DFT results

When MoF5* dissociation into MoF4* and F* on Si-terminated Mo3Si(110) with 17.7 preadsorbed Mo atoms per nm² (periodic surface cell of 1.35 square nanometres) is calculated with r2SCAN+rVV10//rev-vdW-DF2 (remark: the same calculation in rev-vdW-DF2 missed its lab check on clean surfaces' barriers; further bonds break past the saddle), the energy of the activated complex relative to the reactant in the gas phase is -6.41 eV. We ran rev-vdW-DF2 on the decomposition of surface-bound CH3OH to surface-bound CH3O and H on Mo(110) with 4.5 coadsorbed N(CH3)2 per nm² (periodic surface cell of 1.12 square nanometres) (remark: this method missed its lab check on clean surfaces' barriers; the layer rearranges into a higher form than its reference, and a lower one may exist; any barrier to entering the layer is left out) and found that its energy of the activated complex relative to the reactant in the gas phase is -0.05 eV. We ran r2SCAN+rVV10//rev-vdW-DF2 on the reaction HCl* → Cl* + H* on Si-terminated MnP-type RhSi(011) (axes b < a < c) precovered with 8.8 Cl per nm² (periodic surface cell of 1.58 square nanometres) (remark: the same calculation in rev-vdW-DF2 missed its lab check on clean surfaces' barriers; the saddle has no imaginary mode on a rigid slab; any barrier to entering the layer is left out) and found that its energy of the activated complex relative to the reactant in the gas phase is 0.19 eV. When the reaction Rh(EtCp)(cod)* → Rh(EtCp)* + cod* on Rh(111) precovered with 7.6 O per nm² (1.57 nm² cell, cod: 1,5-cyclooctadiene) is calculated with RPBE//rev-vdW-DF2 (remark: the layer has a lower arrangement that the search missed; the search may have missed a lower arrangement of the layer; the path may rise further; only an estimate, as no saddle converged), the energy of the activated complex relative to the reactant in the gas phase is 1.75 eV. We ran RPBE//rev-vdW-DF2 on the elementary step SiCl4* → SiCl3* + Cl* on the EtCp-precovered (3.4 per nm²) Si-terminated CoSi2(111) surface (periodic surface cell of 1.49 square nanometres) (remark: the layer has a lower arrangement that the search missed; the barrier may be too low, as DFT didn't follow the whole path) and found that its energy of the activated complex relative to the reactant in the gas phase is 2.77 eV. We ran rev-vdW-DF2 on the reaction AlH3(N(CH3)3)* → AlH2(N(CH3)3)* + H* on Al-terminated Al3Ta(110) precovered with 7.2 Br per nm² (periodic surface cell of 1.4 square nanometres) (remark: this method missed its lab check on clean surfaces' barriers; the layer has a lower arrangement that the search missed; the surface itself rearranges; may include a further rebuilding of the surface) and found that its energy of the activated complex relative to the reactant in the gas phase is -0.35 eV. When the reaction Si2Cl6* → 2 SiCl3* on Si-terminated IrSi(011) (axes b < a < c) precovered with 2.5 CH2CHCH2 per nm² (periodic surface cell of 1.57 square nanometres) is calculated with RPBE//rev-vdW-DF2 (remark: the barrier may be too high, as the path starts above the reactants' lowest state; the barrier may be too low, as DFT didn't follow the whole path), the energy of the activated complex relative to the reactant in the gas phase is 3.64 eV. When the reaction AlI3* → AlI2* + I* on Al/Ni-terminated NiAl(110) precovered with 3.2 CH2CHCH2 per nm² (0.94 nm² cell) is calculated with RPBE//rev-vdW-DF2 (remark: the surface itself rearranges), the energy of the activated complex relative to the reactant in the gas phase is 0.76 eV. We ran RPBE//rev-vdW-DF2 on the reaction SiHCl3* → SiHCl2* + Cl* on Si-terminated TaSi2(10-12) precovered with 17.7 Ta per nm² (1.53 nm² cell) (remark: the layer has a lower arrangement that the search missed; the saddle is mainly another motion than the bond's breaking; further bonds break past the saddle) and found that its energy of the activated complex relative to the reactant in the gas phase is 0.26 eV. We ran rev-vdW-DF2 on the reaction Si2H6* → SiH3SiH2* + H* on Co/Si-terminated CoSi(100) precovered with 8.5 Cl per nm² (1.17 nm² cell) (remark: this method missed its lab check on clean surfaces' barriers; the layer rearranges into a higher form than its reference, and a lower one may exist) and found that its energy of the activated complex relative to the reactant in the gas phase is 0.82 eV. When the reaction Ir(C2H4)2(acac)* → Ir(C2H4)2* + acac* on Ir(111) precovered with 5.6 CO per nm² (1.61 nm² cell, acac: acetylacetonate) is calculated with RPBE//rev-vdW-DF2 (remark: DFT didn't follow the whole path), the energy of the activated complex relative to the reactant in the gas phase is 2.90 eV. We ran rev-vdW-DF2 on SiH2Cl2* dissociation into SiH2Cl* and Cl* on the Si-terminated (112) surface of tetragonal WSi2 with 18.5 preadsorbed W atoms per nm² (periodic surface cell of 1.24 square nanometres) (remark: this method missed its lab check on clean surfaces' barriers; the layer is metastable; only an estimate, as no saddle converged; further bonds break past the saddle) and found that its energy of the activated complex relative to the reactant in the gas phase is -3.80 eV. When the reaction Ru(C6H6)(chd)* → Ru(C6H6)* + chd* on Ru(10-15) precovered with 5.9 CO per nm² (1.69 nm² cell, chd: 1,3-cyclohexadiene) is calculated with rev-vdW-DF2 (remark: this method missed its lab check on clean surfaces' barriers; the barrier may be too high, as the path starts above the reactants' lowest state; any barrier to entering the layer is left out; DFT didn't follow the whole path), the energy of the activated complex relative to the reactant in the gas phase is -2.31 eV. We ran RPBE//rev-vdW-DF2 on the reaction Ni(CH2CHCH2)(Cp)* → Ni(CH2CHCH2)* + (Cp)* on Si-terminated NiSi2(111) precovered with 5.2 I per nm² (periodic surface cell of 1.15 square nanometres) (remark: any barrier to entering the layer is left out; DFT didn't follow the whole path) and found that its energy of the activated complex relative to the reactant in the gas phase is 2.07 eV. We ran rev-vdW-DF2 on the reaction SiH3N(CH3)2* → N(CH3)2* + SiH3* on Ru/Si-terminated CsCl-type RuSi(110) precovered with 12.3 O per nm² (periodic surface cell of 0.97 square nanometres) (remark: this method missed its lab check on clean surfaces' barriers; the surface itself rearranges; counts from the reactant's rearranged layer; the top may be too high, as its layer is in a higher form than the reactant's; the search may have missed a lower arrangement of the layer; may include a further rebuilding of the surface) and found that its energy of the activated complex relative to the reactant in the gas phase is 1.54 eV. When the reaction SiH3Cl* → SiH2Cl* + H* on Si-terminated PtSi(011) (axes b < a < c) precovered with 3.8 CH3 per nm² (periodic surface cell of 1.58 square nanometres) is calculated with optB88-vdW//rev-vdW-DF2 (remark: the same calculation in rev-vdW-DF2 missed its lab check on clean surfaces' barriers; any barrier to entering the layer is left out), the energy of the activated complex relative to the reactant in the gas phase is -0.15 eV. We ran r2SCAN+rVV10//rev-vdW-DF2 on the reaction Sc(N(CH3)2)3* → Sc(CH3NCH2)(N(CH3)2)2* + H* on Al/Sc-terminated Al3Sc(111) precovered with 3.4 N(CH3)2 per nm² (periodic surface cell of 2.03 square nanometres) (remark: the same calculation in rev-vdW-DF2 missed its lab check on clean surfaces' barriers; the surface itself rearranges; the layer rearranges into a higher form than its reference, and a lower one may exist) and found that its energy of the activated complex relative to the reactant in the gas phase is -0.54 eV and its ΔE_TS relative to the clean surface (gas-phase reference for both) is 1.60 eV. When HI* → H* + I* bond scission on Si-terminated NbSi2 (10-12) pre-covered with 5.2 I nm⁻² (periodic surface cell of 1.53 square nanometres) is calculated with r2SCAN+rVV10//rev-vdW-DF2 (remark: the same calculation in rev-vdW-DF2 missed its lab check on clean surfaces' barriers; the surface itself rearranges; any barrier to entering the layer is left out; the saddle is mainly another motion than the bond's breaking), the energy of the activated complex relative to the reactant in the gas phase is -0.37 eV. When the reaction Si3H8* → SiH3SiH2SiH2* + H* on Si-terminated C54-TiSi2(111) precovered with 5.9 I per nm² (1.36 nm² cell) is calculated with rev-vdW-DF2 (remark: this method missed its lab check on clean surfaces' barriers; the layer has a lower arrangement that the search missed; the layer rearranges into a higher form than its reference, and a lower one may exist; any barrier to entering the layer is left out), the energy of the activated complex relative to the reactant in the gas phase is 0.14 eV. When the reaction Ru(dmbd)(CO)3* → Ru(dmbd)(CO)2* + CO* on Al-terminated RuAl(100) precovered with 14.9 Al per nm² (1.61 nm² cell, dmbd: 2,3-dimethylbutadiene) is calculated with r2SCAN+rVV10//rev-vdW-DF2 (remark: the same calculation in rev-vdW-DF2 missed its lab check on clean surfaces' barriers; the saddle has no imaginary mode on a rigid slab; the surface itself rearranges; the layer is metastable; the saddle is mainly another motion than the bond's breaking), the energy of the activated complex relative to the reactant in the gas phase is -1.67 eV and the ΔE_TS relative to the clean surface (gas-phase reference for both) is -1.18 eV. When MoO2Cl2* dissociation into MoOCl2* and O* on the Si-terminated (112) surface of tetragonal MoSi2 with 8.1 preadsorbed Cl atoms per nm² (periodic surface cell of 1.24 square nanometres) is calculated with optB88-vdW//rev-vdW-DF2 (remark: the same calculation in rev-vdW-DF2 missed its lab check on clean surfaces' barriers; the layer has a lower arrangement that the search missed; the surface itself rearranges; the layer rearranges into a higher form than its reference, and a lower one may exist; may include a further rebuilding of the surface; any barrier to entering the layer is left out), the energy of the activated complex relative to the reactant in the gas phase is -0.74 eV.